Compound & Space group & System & Method & Remark & Result \\
\hline
4H-silicon carbide & - & Ga_Si–O_i, 4H polytype, charge 0, spin 1/2, on the quasi-cubic site of Si, about Cs symmetry, nucleus: C with 1 O at 1.35 Å and 2 Si at 1.81 Å, with the most spin & r2SCAN on HSE06 geometries & in a test radical the isotropic part was over 25% off the all-electron value & A_iso(¹³C) 131 MHz; anisotropic ¹³C HFC A_aniso (A∥ = A_iso + 2A_aniso) 69.0 MHz \\
m-hafnium dioxide & - & C_O–Cu_i, charge 0, spin 1/2, on the O site with 4 Hf at a mean 2.20 Å, about C1 symmetry, nucleus: C with 1 Cu at 1.87 Å and 4 Hf at 2.20 to 2.33 Å, part of the defect and with the most spin & DD-PBE0 on HSE06 geometries & - & A_iso(¹³C) 36.8 MHz; anisotropic ¹³C HFC A_aniso (A∥ = A_iso + 2A_aniso) 53.1 MHz; N↑ − N↓ in the atom's Voronoi cell 0.615 electrons \\
diamond (carbon) & - & O_C–O_C, charge -1, spin 1/2, about Cs symmetry, nucleus: C with 3 C at 1.46 to 1.47 Å, 4.36 Å from the atom with the most spin & DD-PBE0 on HSE06 geometries & - & A_iso(¹³C) 26.7 MHz; anisotropic ¹³C HFC A_aniso (A∥ = A_iso + 2A_aniso) 9.56 MHz; N↑ − N↓ in the atom's Voronoi cell 0.080 electrons \\
sapphire (aluminium oxide) & - & C_O–Cu_i, charge 0, spin 1/2, about C1 symmetry, nucleus: C with 4 Al at 1.90 to 1.99 Å and 1 Cu at 1.91 Å, part of the defect, 1.91 Å from the atom with the most spin & HSE06 & - & A_iso(¹³C) 10.8 MHz; anisotropic ¹³C HFC A_aniso (A∥ = A_iso + 2A_aniso) 32.5 MHz; N↑ − N↓ in the atom's Voronoi cell 0.325 electrons; local s-channel spin population (PAW-sphere projection) 0.007 electrons; PAW-sphere p spin population of the atom 0.172 electrons \\
w-aluminum nitride & - & C_N–Si_Al, charge +1, spin 1/2, about Cs symmetry, nucleus: C with 1 Si at 1.82 Å and 3 Al at 1.99 to 2.11 Å, part of the defect and with the most spin & r2SCAN on HSE06 geometries & in a test radical the isotropic part was over 25% off the all-electron value & A_iso(¹³C) 69.2 MHz; anisotropic ¹³C HFC A_aniso (A∥ = A_iso + 2A_aniso) 54.6 MHz \\
HfZrO4 (HZO) & Pc, monoclinic & C_O–Sr_Hf, polar orthorhombic phase, Hf and Zr in alternate (001) planes, charge -1, spin 1/2, on the O site with 2 Hf and 1 Zr at a mean 2.11 Å, about C1 symmetry, nucleus: C with 1 O at 1.45 Å, 1 Zr at 2.17 Å, 2 Hf at 2.17 to 2.86 Å and 1 Sr at 2.61 Å, part of the defect and with the most spin & HSE06 & - & A_iso(¹³C) 66.5 MHz; anisotropic ¹³C HFC A_aniso (A∥ = A_iso + 2A_aniso) 64.3 MHz; N↑ − N↓ in the atom's Voronoi cell 0.704 electrons; local s-channel spin population (PAW-sphere projection) 0.021 electrons; PAW-sphere p spin population of the atom 0.348 electrons \\